{"formula": "ZnAl4As4Se", "sg": "R3m", "case": "(11-20) surface", "xc": "HSE06, as a correction to r2SCAN+rVV10", "ionisation energy by HSE06 [eV]": 5.72, "electron affinity by HSE06 [eV]": 3.59}
{"formula": "tetragonal CdAl4Sb4S", "sg": "I-4, #82", "case": "(312) surface plane", "xc": "HSE06, as a correction to r2SCAN+rVV10", "ionisation energy by HSE06 [eV]": 5.26, "electron affinity by HSE06 at the most stable face [eV]": 3.41}
{"formula": "alpha-CoV2O6", "sg": "C2/m", "case": "(001) surface", "xc": "HSE06, as a correction to r2SCAN+rVV10", "ionisation energy by HSE06 [eV]": 7.01, "electron affinity by HSE06 [eV]": 4.01}
{"formula": "zircon-type ScVO4", "sg": "I41/amd", "case": "(100) surface, atoms: as cut, against: InP", "xc": "HSE06, as a correction to r2SCAN+rVV10", "ionisation energy by HSE06 [eV]": 8.61, "electron affinity by HSE06 [eV]": 4.45}